Computed values

* U₄Ru₇Ge₆(111) (space group Im3̄m): RPBE N₂ adsorption energy using the revised PBE functional of Hammer, Hansen and Nørskov -0.15 eV